1. BaTeO3 (space group P21/m), Sb on Te's site: r2SCAN with HSE06 band edges (remark: further charges may be stable) number of unpaired electrons (q = +3) 0.00, number of unpaired electrons (q = +1) 0.00, number of unpaired electrons (q = 0) 1, number of unpaired electrons (q = -1) 0.00
2. Na2Ga2GeO6 (space group C2/m), F on O's site, site 8j at 0.22 0.16 0.69: r2SCAN with HSE06 band edges (remark: further charges may be stable) number of unpaired electrons (q = +1) 0.00, number of unpaired electrons (q = 0) 1
3. In2AsP (space group I-42d), interstitial As: r2SCAN+rVV10 with HSE06 band edges number of unpaired electrons (q = +1) 0.00, number of unpaired electrons (q = 0) 1
4. Ag2Ga2Te3Se (space group C2), Ga vacancy: r2SCAN+rVV10 with HSE06 band edges (remark: further charges may be stable) number of unpaired electrons (q = -2) 1, number of unpaired electrons (q = -3) 0.00